Simulation summary

When TiI4/Al3Ti(110) (Al termination, CH3 precoverage 7.1 nm⁻²) (periodic surface cell of 1.4 square nanometres) is calculated with RPBE//rev-vdW-DF2 (remark: the same calculation in rev-vdW-DF2 missed its lab check on clean surfaces; the layer has a lower arrangement that the search missed; the search may have missed a lower arrangement of the layer; the layer is metastable), the adsorption energy (negative values indicate binding) is 0.22 eV.
We ran r2SCAN+rVV10 on a neutral Ge atom on C's site in bare diamond(001)-2×1 (1.01 nm² simulation cell) (remark: its electronic state is in doubt) and found that its average bond distance ⟨r⟩ to the surrounding host atoms for Ge in the second atomic plane is 1.87 Å and its average Ge–host bond length, third atomic layer, between dimer rows is 1.81 Å.
When the reaction Ti(CH3)Cl3* + H* → Ti(CH3)Cl2* + HCl* on Si-terminated C49-TiSi2(021) (axes a < c < b) is calculated with rev-vdW-DF2 (remark: this method puts whole depositions too far uphill; an adsorbed state has a lower form, perhaps behind a barrier; the surface itself rearranges), the energy of reaction with all species adsorbed separately is 0.19 eV.
We ran r²SCAN on Hf-site W in o-HfO2 in Pca21 (total magnetization (μB): 1 for q = -3, 0 for q = -4) and found that its offset ΔQ of the potential energy curve minima for charge states -3 and -4 is 7.73 amu^½ Å and its largest atomic displacement between the -3 and -4 charge states is 0.48 Å.
We ran G0W0@ωB97X-D3(BJ)//ωB97X-D3(BJ) on gaseous B(vinyl)3 (name: trivinylborane) and found that its BE of occupied level 1 (levels counted from the highest, degeneracies grouped) is 10.0 eV, its BE of occupied level 2 (levels counted from the highest, degeneracies grouped) is 11.2 eV, its BE of occupied level 3 (levels counted from the highest, degeneracies grouped) is 11.2 eV, its BE of occupied level 4 (levels counted from the highest, degeneracies grouped) is 13.5 eV, its BE of occupied level 5 (levels counted from the highest, degeneracies grouped) is 13.8 eV and its BE of occupied level 6 (levels counted from the highest, degeneracies grouped) is 14.5 eV.
When an O atom (bonded to 3 In and 1 Zn; to 3 In without the defect; 2.72 Å from the defect) at an O vacancy with one H 2.5 Å away (charge -1; as H on metal; the missing O was bonded to 3 In; the metals nearest to the vacant site are In at 1.9 Å, In at 2.2 Å, In at 2.4 Å, In at 2.5 Å and Ga at 3.6 Å) in amorphous In-Ga-Zn oxide (In:Ga:Zn = 5:1:6) is calculated with r²SCAN (remark: not checked against measurements; a learned potential made the glass; it may ionize in a larger cell; metals trap two of the electrons, and in HSE06 such forms are almost never as stable as charge +1; includes a lasting rearrangement of the glass; without the cell's charged background, about 0.2 eV higher per unit of positive charge; with the core hole its sign may differ), the O 1s binding energy shift without final-state effects, relative to the O average in the defect-free film is -0.53 eV and the initial-state O 1s core-level binding energy shift relative to the same atom in the defect-free structure is -0.19 eV.
We ran rev-vdW-DF2 with HSE06 band edges on Hf-site Ba in HfZrO4 in Cmmm (using elemental reference phases for the atomic chemical potentials) (remark: not converged with the cell's size; not checked against measurements) and found that its formation energy with the Fermi level at midgap is 5.44 eV and its energetically most favorable charge state, Fermi level halfway between VBM and CBM is -2 e.
We ran r2SCAN+rVV10 on the reaction Zr* + F* + HI(g) → ZrI* + HF(g) at a top Zr atom (originally bonded to 6 F) on amorphous form of ZrF4 (in-plane supercell area: 1.39 nm2) (remark: not checked against measurements; one site of one small amorphous model) and found that its reaction energy ΔE for taking up the ligand is 0.37 eV.
We ran HSE on Si-site Ga neighboring O-site S in low quartz (SiO2) (charge +2, spin 1/2, about C1 symmetry, nucleus: O with 2 Si at 1.60 to 1.64 Å, 2.99 Å from the atom with the most spin) and found that its local p-channel spin population (PAW-sphere projection) is 0.008 electrons.
When the gas-phase ligand exchange MoOCl4 + GeH4 → MoH(O)Cl3 + GeH3Cl is calculated with transition-state theory with Eckart tunneling on r2SCAN-D4//ωB97X-D3(BJ) (remark: not checked against measurements), the log10 of the high-pressure-limit rate constant (cm³ molecule⁻¹ s⁻¹) at 100 °C is -26.7, the log10 of the high-pressure-limit rate constant (cm³ molecule⁻¹ s⁻¹) at 200 °C is -23.9, the log10 of the high-pressure-limit rate constant (cm³ molecule⁻¹ s⁻¹) at 300 °C is -21.9 and the log10 of the high-pressure-limit rate constant (cm³ molecule⁻¹ s⁻¹) at 400 °C is -20.6.
We ran r²SCAN on a substitutional B atom neighboring Co in an interstitial position in c-Si (q = 0, C3v) and found that its average B–Si bond length (4 bonds of the defect B, 64-site supercell, single k-point) is 2.147 Å and its total magnetic moment (spin contribution) is 2 μB.
When the reaction O-H* + Si2Cl6 → O-Si(SiCl3)Cl2* + HCl (first ligand exchange; SiCl3 = trichlorosilyl) on OH/NH-terminated β-Si3N4(0001) (6.0 and 6.0 nm⁻², respectively) (computational cell spanning 1.50 nm^2) is calculated with rev-vdW-DF2//r2SCAN+rVV10 (remark: not checked against measurements), the net energy change from isolated reactants to isolated products is -0.40 eV.
When NbN in Fm-3m (pure shear stress on the (111) plane in the [-1-12] direction) is calculated with r²SCAN (remark: in r2SCAN the structure is unstable, or nearly so, even before it's strained), the relative volume change at 35% shear strain is 5.2 %.
When the NiSi(010) surface step SiHCl3(ad) → SiHCl2(ad) + Cl(ad) (Ni/Si-terminated, cell edges b < a < c) is calculated with RPBE//rev-vdW-DF2 (remark: the reactant is unbound in this method, so this means little), the barrier height from the adsorbed reactant to the transition state is 0.26 eV.
We ran ωB97X-D3(BJ) on the product complex of the gas-phase ligand exchange Cu(dmap)2 + SiH2I2 → Cu(dmap)I + SiH2IOCH(CH2N(CH3)2)(CH3) (doublet; dmap: 1-dimethylamino-2-propoxide) and found that its Cu-N bond length (bond that breaks during the reaction) is 2.14 Å, its MBO of the Cu–N bond that breaks in the reaction is 0.45, its Si-I bond length (bond that breaks during the reaction) is 3.61 Å, its MBO of the Si–I bond that breaks in the reaction is 0.09, its Cu-I bond distance (bond that forms during the reaction) is 2.56 Å and its Mayer bond order of the new Cu–I bond made by the reaction is 0.83.
When a surface Ti atom (bonded to 5 N, and to C of the adsorbate; 0.1 Å above the adsorbate-free surface's top heavy atom) beside the adsorbed product of the step AlEt3 → AlEt2* + Et* on bare TiN(100) (coverage 0.86 per nm²) is calculated with PBEsol ΔSCF on r2SCAN+rVV10 geometries (remark: its lab check passed, but had no case like this; the product may have lower forms), the XPS chemical shift of Ti 2p3/2 from the substrate component is 0.21 eV.